Computed values

r2SCAN+rVV10 run on rhombohedral bismuth(III) selenide (R3̄m), Cr in an interstitial position (Crᵢ) (remark: a lower state may be missing) finished: unpaired electrons (charge +3) = 3, unpaired electrons (charge +2) = 4, unpaired electrons (charge +1) = 5, local moment on the Cr atom (charge +3, in its PAW sphere) = 2.89 μB, local moment on the Cr atom (charge +2, in its PAW sphere) = 3.31 μB, local moment on the Cr atom (charge +1, in its PAW sphere) = 3.59 μB
r2SCAN+rVV10//rev-vdW-DF2 run on CCHCHC(C)C adsorbed on the Ir(211) surface precovered with 3.7 × 10^14 O atoms/cm², A = 1.09 nm² (remark: the same calculation in rev-vdW-DF2 missed its lab check on clean surfaces) finished: formation energy (against CH4(g) and H2(g)) = 8.72 eV, change in adsorption energy from the clean surface (positive if weaker) = 1.63 eV
LAK ΔSCF on r2SCAN geometries run on amorphous In-Ga-Zn oxide (In:Ga:Zn = 1:4:1), O atom (neighbours Ga at 1.80 Å (which has 4 O), Ga at 2.03 Å (3 O), In at 2.11 Å (5 O); 3.17 Å from the defect) at an O vacancy (charge 0; the missing O was bonded to 1 In and 3 Ga; nearest metals Ga at 1.5 Å, Ga at 2.0 Å, Ga at 2.4 Å, In at 2.5 Å and Ga at 3.2 Å) (remark: not checked against measurements; a learned potential made the glass) finished: core-level O 1s binding-energy shift (relative to its element's mean in the defect-free film) = -0.25 eV
rev-vdW-DF2 run on α-cristobalite SiO2(101) with 4.9 single silanols per nm², band of the rock of CH3 bonded to N (mixed with the antisymmetric deformation of CH3 bonded to N; the highest in wavenumber of 3 such; 3 modes per cell) at the reacting site after the step Ge-O-H* + Hf(NMe2)4 → Ge-O-Hf(NMe2)3* + HNMe2 (earlier: GeCl4 binds at O-H and loses Cl as HCl, then H2O replaces the grafted group's Cl with OH, releasing HCl (three times)), 1.6 nm² cell (remark: such values missed their lab check in r2SCAN+rVV10; the product may have lower forms) finished: harmonic wavenumber (intensity-weighted mean) = 1236 cm-1